Computed values

compound, case, method, result
Si(111) terminated with one H per outermost Si atom, "etch step I(g) → I (on the site's own Ge), with the surface's Ge-I parted (the first reaction of I• near the Ge-Si back bond of (*Si)GeI3), 1.15 nm² cell", r2SCAN+rVV10, length of the newly formed Ge-I bond in the product 2.54 angstrom
"Ge(111), with one H on each top Ge atom", "etch step (*Ge)SiI3 + I2(g) → *GeI + SiI4(g) (I2 breaking the last Si-Ge back bond), 1.25 nm² cell", r2SCAN+rVV10, length of the newly formed Ge–I bond in the product 2.57 angstrom